Calculations on PtGaSe3 (space group P-3m1) with rev-vdW-DF2 yield a D_calc of 7.13 g cm⁻³ and a ΔE vs. competing phases of 37 meV/atom.
Calculations on Ba4CaLaFe6O16 (space group P4/mmm) with r2SCAN+U yield a D_calc of 5.95 g cm⁻³, a ΔE vs. competing phases of 13 meV/atom and a Fermi-level density of states of 0.20 per eV per atom.
Calculations on RuIrZn6 (space group Cmcm) with r2SCAN yield a D_calc of 10.55 g cm⁻³, a cohesion energy of 2.99 eV per atom and a Fermi-level density of states of 0.292 per eV per atom.
With r2SCAN+U, we obtain for Li5CuCo3Si3O12 (space group Pc) a D_calc of 3.70 g cm⁻³ and a ΔE vs. competing phases of 28 meV/atom.
With r2SCAN+rVV10, we obtain for AlSbO4 (space group P-421m) a D_calc of 5.79 g cm⁻³, a ΔE vs. competing phases of -107 meV/atom and a cohesion energy of 5.37 eV per atom.
With r2SCAN, we obtain for MgRuAl2 (space group P4/mmm) a D_calc of 4.85 g cm⁻³, a cohesion energy of 4.22 eV per atom and a Fermi-level density of states of 0.327 per eV per atom.
Calculations on BiTi6S13Cl (space group R3) with HSE06+D3 yield a D_calc of 3.51 g cm⁻³ and a ΔE vs. competing phases of 114 meV/atom.
Calculations on ordered Cs0.5Li0.5Zn6Al (space group P-62m) with r2SCAN+rVV10 yield a D_calc of 5.65 g cm⁻³, a cohesion energy of 1.90 eV per atom and a Fermi-level density of states of 0.207 per eV per atom.
With r2SCAN, we obtain for Mn3Fe2Ge2Si (space group Cm) a D_calc of 6.84 g cm⁻³, a ΔE vs. competing phases of 121 meV/atom, a cohesion energy of 4.04 eV per atom and a Fermi-level density of states of 0.49 per eV per atom.
Calculations on FeNiB (space group Fmmm) with r2SCAN yield a D_calc of 7.83 g cm⁻³, a ΔE vs. competing phases of 55 meV/atom, a cohesion energy of 5.38 eV per atom and a Fermi-level density of states of 0.56 per eV per atom.
Calculations on Si16C15N (space group Cm) with r2SCANh yield a D_calc of 3.24 g cm⁻³ and a ΔE vs. competing phases of 67 meV/atom.
Calculations on Ni3BeB (space group Im-3) with r2SCAN yield a D_calc of 6.65 g cm⁻³, a cohesion energy of 4.86 eV per atom and a Fermi-level density of states of 0.446 per eV per atom.
When YPO4 (xenotime, I41/amd) is measured, the density is 4.25 g/cm³. With r2SCAN, we obtain for YPO4 (space group P21/c) a D_calc of 4.49 g cm⁻³, a ΔE vs. competing phases of 37 meV/atom and a cohesion energy of 6.39 eV per atom.
Calculations on KAu2 (space group P6/mmm) with r2SCAN+rVV10 yield a D_calc of 8.96 g cm⁻³, a cohesion energy of 3.02 eV per atom and a Fermi-level density of states of 0.197 per eV per atom.
With r2SCAN+rVV10, we obtain for ordered In0.5Ga0.5As (space group F-43m) a D_calc of 5.48 g cm⁻³, a ΔE vs. competing phases of 34 meV/atom and a cohesion energy of 3.31 eV per atom.
Measurements on Cu3As (hexagonal) find a density of 8 g/cm³. With r2SCAN, we obtain for Cu3As (space group P63cm) a D_calc of 8.27 g cm⁻³, a ΔE vs. competing phases of 70 meV/atom, a cohesion energy of 3.57 eV per atom and a Fermi-level density of states of 0.20 per eV per atom.